Computed values

a free-standing (111) film of 4 cation layers cut from rhombohedral (R3) HfO2 (indexed on a 5.1 × 5.1 × 5.1 Å cell, bare, faces named by its polarization as cut) was studied in r²SCAN+rVV10 (remark: not checked against measurements; the film left that phase as it relaxed, and what it became depends on the search), where its mean Bader charge of the cations in cation layer 1 from the face the polarization points toward equals 2.63 e, its mean Bader charge of the cations in cation layer 2 from the face the polarization points toward equals 2.66 e, its mean Bader charge of the cations in cation layer 3 from the face the polarization points toward equals 2.66 e and its mean Bader charge of the cations in cation layer 4 from the face the polarization points toward equals 2.64 e.
a free-standing Hf0.5Zr0.5O2 slab (parent phase: tetragonal P42/nmc, orientation: (110), cation layers: 12) (indexed on a 3.6 × 3.6 × 5.2 Å cell, Hf and Zr in alternate planes, bare) was studied in r²SCAN+rVV10 (remark: not checked against measurements; it may have no barrier to the lower form; only metastable), where its avg. cation Bader charge, cation layer no. 1 from higher-vacuum-level surface equals 2.59 e, its avg. cation Bader charge, cation layer no. 2 from higher-vacuum-level surface equals 2.66 e, its avg. cation Bader charge, cation layer no. 3 from higher-vacuum-level surface equals 2.68 e, its avg. cation Bader charge, cation layer no. 4 from higher-vacuum-level surface equals 2.68 e, its avg. cation Bader charge, cation layer no. 5 from higher-vacuum-level surface equals 2.68 e and its avg. cation Bader charge, cation layer no. 6 from higher-vacuum-level surface equals 2.68 e.
Within r²SCAN+rVV10, a polar o-phase (Pca21) ZrO2 (100) film with 2 layers of metal ions and vacuum on both sides (polar axis c, with 2 H2O taken up on each face per 26 Å² cell) (remark: not checked against measurements) is found to have an average cation Bader charge in cation layer 1 from the surface (averaged over both surfaces) of 2.67 e.
a freestanding rutile-type TiO2 (P42/mnm) nanosheet with (101) faces and a thickness of 6 cation layers (2×1 cell, with 2 HCl taken up on each face per 50 Å² cell) was studied in r²SCAN+rVV10 (remark: not checked against measurements), where its average cation Bader charge in cation layer 1 from the surface (averaged over both surfaces) equals 2.29 e, its average cation Bader charge in cation layer 2 from the surface (averaged over both surfaces) equals 2.35 e and its average cation Bader charge in cation layer 3 from the surface (averaged over both surfaces) equals 2.36 e.